DFT results

Task: estimate the DFT (r2SCAN) result for orthorhombic KLaPd2 (Pmmn).
Answer: net spin moment 0.00 μB per atom

Task: estimate the DFT (r2SCAN) result for cubic PtReTaZn (F-43m).
Answer: net spin moment 0.00 μB per atom

Task: estimate the DFT (r2SCAN) result for tetragonal CuO4Tc (I4_1/a).
Answer: net spin moment 0.00 μB per atom

Q: What does r2SCAN+rVV10 give for orthorhombic InS3SeSmSr (Pnma) (remark: 4f moments left out)?
A: The net spin moment is 0.00 μB per atom.

Task: estimate the r2SCAN+rVV10 result for monoclinic BrGeH2Si4 (C2/m).
Answer: net spin moment 0.00 μB per atom

Task: estimate the r2SCAN+rVV10 result for rhombohedral Ca3GeTe4 (R3m).
Answer: net spin moment 0.00 μB per atom

Q: What does hybrid DFT (HSE06) give for triclinic Al6Cu3Li3S13SeZn2 (P1)?
A: The net spin moment is 0.00 μB per atom.

Task: estimate the r2SCANh result for half-Heusler ScAuSn (F-43m).
Answer: net spin moment 0.00 μB per atom

Task: estimate the r2SCAN+U result for orthorhombic magnesium metavanadate (Pbca).
Answer: net spin moment 0.00 μB per atom

Task: estimate the DFT (r2SCAN) result for tetragonal BeCu4 (I4/m).
Answer: net spin moment 0.00 μB per atom

Q: What does hybrid DFT (HSE06) give for orthorhombic O48Sn15Ti8W (Cmm2) (remark: the magnetic order is undecided)?
A: The net spin moment is 0.00 μB per atom.

Q: What does r2SCAN+U give for monoclinic Ca5Co2O24Se8Tl (C2) (remark: the magnetic order is undecided)?
A: The net spin moment is 0.15 μB per atom.

Task: estimate the r2SCAN+rVV10 result for monoclinic Ga5NO6 (C2/m).
Answer: net spin moment 0.00 μB per atom

Task: estimate the r2SCANh result for monoclinic Cs2GaSSe4Ta (C2).
Answer: net spin moment 0.00 μB per atom

Task: estimate the r2SCAN+rVV10 result for tetragonal HfHgPd2 (P4/nmm).
Answer: net spin moment 0.00 μB per atom

Q: What does DFT (r2SCAN) give for hexagonal B2C2Ta3 (P-6m2)?
A: The net spin moment is 0.00 μB per atom.

Q: What does DFT (r2SCAN) give for AcInO3 (P63cm)?
A: The net spin moment is 0.00 μB per atom.

Q: What does DFT (r2SCAN) give for trigonal C9EuFHf17N35 (P3m1) (remark: the magnetic order is undecided)?
A: The net spin moment is 0.11 μB per atom.

Q: What does r2SCAN+rVV10 give for trigonal B3BiZr2 (P-3m1)?
A: The net spin moment is 0.00 μB per atom.

Task: estimate the r2SCAN+rVV10 result for orthorhombic BNbSn (Cmcm).
Answer: net spin moment 0.00 μB per atom

Task: estimate the DFT (r2SCAN) result for Ba2(SO4)2·H2O (P3121).
Answer: net spin moment 0.00 μB per atom

Q: What does DFT (r2SCAN) give for orthorhombic Bi2Ca5O2 (Imma)?
A: The net spin moment is 0.00 μB per atom.

Task: estimate the DFT (r2SCAN) result for Hf2GeAs3 (P-4m2).
Answer: net spin moment 0.00 μB per atom

Q: What does DFT (r2SCAN) give for cubic BrCsPb26Se26 (Fm-3m)?
A: The net spin moment is 0.00 μB per atom.